reaction Mo((CH3)3CN)2Cl* + Al(CH3)3Cl* → Mo((CH3)3CN)2(CH3)Cl* + Al(CH3)2Cl* on Mo(110) by optB88-vdW//rev-vdW-DF2 (remark: the same calculation in rev-vdW-DF2 missed its lab check; a pose with a barely broken bond is lower; the path may rise further; a lower minimum lies just before the saddle; only an estimate, as no saddle converged; further bonds break past the saddle) => activation energy relative to the separately adsorbed reactants 0.42 eV
the reaction CHCCHCCHO* + O* → CHCCHCCO* + OH* on Rh(100) by rev-vdW-DF2 (remark: this method missed its lab check) => activation energy relative to the separately adsorbed reactants 1.34 eV